Computed values

orthorhombic LiFeSe<sub>4</sub>O<sub>10</sub> [Pnc2, No. 30] by r²SCAN+U => mean net atomic charge of Li from Bader analysis 0.92 e, mean net atomic charge of Fe from Bader analysis 2.01 e, mean net atomic charge of Se from Bader analysis 2.11 e, mean net atomic charge of O from Bader analysis -1.14 e
tetragonal AgGa<sub>2</sub>Te<sub>4</sub> [P-42m, No. 111] by r²SCAN+rVV10 => mean net atomic charge of Ag from Bader analysis 0.11 e, mean net atomic charge of Ga from Bader analysis 0.68 e, mean net atomic charge of Te from Bader analysis -0.37 e
weberite Na<sub>2</sub>CuInF<sub>7</sub> by r²SCAN+U => mean net atomic charge of Na from Bader analysis 0.91 e, mean net atomic charge of Cu from Bader analysis 1.46 e, mean net atomic charge of In from Bader analysis 2.21 e, mean net atomic charge of F from Bader analysis -0.78 e
monoclinic C<sub>10</sub>H<sub>17</sub>N<sub>3</sub>O<sub>5</sub>S [P2<sub>1</sub>, No. 4] by r²SCAN+rVV10 => mean net atomic charge of C from Bader analysis 0.36 e, mean net atomic charge of H from Bader analysis 0.34 e, mean net atomic charge of O from Bader analysis -1.23 e, mean net atomic charge of N from Bader analysis -1.01 e, mean net atomic charge of S from Bader analysis -0.16 e
tetragonal Y<sub>3</sub>AuAl<sub>2</sub> [P4/mmm, No. 123] by DFT (r2SCAN) => mean net atomic charge of Y from Bader analysis 1.49 e, mean net atomic charge of Au from Bader analysis -1.71 e, mean net atomic charge of Al from Bader analysis -1.38 e
tetragonal Sc<sub>4</sub>SnTe<sub>3</sub> [I4/mmm, No. 139] by r²SCAN+rVV10 => mean net atomic charge of Sc from Bader analysis 1.53 e, mean net atomic charge of Sn from Bader analysis -1.79 e, mean net atomic charge of Te from Bader analysis -1.44 e
triclinic Na<sub>10</sub>Co<sub>4</sub>O<sub>9</sub> [P-1, No. 2] by r²SCAN+U => mean net atomic charge of Na from Bader analysis 0.85 e, mean net atomic charge of Co from Bader analysis 1.03 e, mean net atomic charge of O from Bader analysis -1.40 e
monoclinic Sc<sub>3</sub>O<sub>3</sub>N [P2<sub>1</sub>/m, No. 11] by DFT (r2SCAN) => mean net atomic charge of Sc from Bader analysis 2.01 e, mean net atomic charge of O from Bader analysis -1.40 e, mean net atomic charge of N from Bader analysis -1.84 e